First-principles data

compound  case  functional  remark  O-H bond length (charge state +2) [Å]  harmonic O-H stretch wavenumber (charge state +2) [cm-1]  anharmonic O-H stretch wavenumber (charge state +2) [cm-1]  harmonic O-D stretch wavenumber (charge state +2) [cm-1]  anharmonic O-D stretch wavenumber (charge state +2) [cm-1]
near-interface O vacancy with both H and F added, for a-HfO2 on a-In3GaZn2O8  0.1 Å into the amorphous HfO2 from interface 1  r²SCAN  one site in one model; this method missed its lab check  0.969  3675  3491  2675  2577